Calculations on an atomically thin sheet of HfVS2Se2 in Cm (2-layer slab) with HSEsol yield a calculated band gap of 0.00 eV.
Calculations on P(S) (site 2 of 8) in TiMo2VS8 in P3m1 (on 1 of 24 sublattice sites) with r2SCAN+D3(BJ) yield a lattice constant a of 3.231 Å, a lattice constant c of 24.25 Å, a mean distance from the doped site to its 3 nearest neighbours of 2.323 Å and a change in volume per atom of 1.075 %.
Calculations on the Y2InN(001) surface in Cmcm (7.2 Å thick layer) with r2SCAN+D3(BJ) yield a surface energy of 1.20 J/m2.
With DFT-HSE06, we obtain for the MgTi5(11-20) surface in P-6m2 (8.8 Å thick layer) (remark: doubtful: it includes the strain energy of another functional's geometry) a surface energy of 1.77 J/m2.
Calculations on Ti5Pd3 in P4/mmm with DFT-PBEsol yield a density of states within about 0.2 eV of the Fermi level of 0.794 states/eV per atom, a shear modulus (Hill average) of 60.45 GPa, a Young's modulus (Hill average) of 160.9 GPa, an elastic constant C11 of 239.6 GPa, an elastic constant C12 of 87.37 GPa and an elastic constant C13 of 141.8 GPa.
With optPBE-vdW, we obtain for BaCaZn2Sn2 in P-3m1 a density of states within about 0.2 eV of the Fermi level of 0.198 states/eV per atom.
Calculations on VRh4Pt4 in I4/mmm with DFT-HSE06 (remark: doubtful: it includes the strain energy of another functional's geometry) yield a formation energy of -0.36 eV/atom.
With DFT-r2SCAN, we obtain for a neutral Cu-on-Zr antisite in ZrAuCu4 in F-43m (24-atom cell, from the pure elements) a formation energy of 2.50 eV.